According to r²SCAN+rVV10, holmium-doped Hf0.5Zr0.5O2, antipolar orthorhombic phase (Pbca), 18.8% of cation sites doped, 4.69% of oxygen sites vacant as compensation (stress-free, one quasi-random Hf13Zr13Ho6O61 cell) (remark: the antipolar phase is strongly distorted; a more distorted form of the stress-free antipolar phase is lower) has a Q_Bader(Ho), mean of 2.21 e, a Q_Bader(Hf), mean of 2.72 e, a Q_Bader(Zr), mean of 2.69 e and a Q_Bader(O), mean of -1.37 e.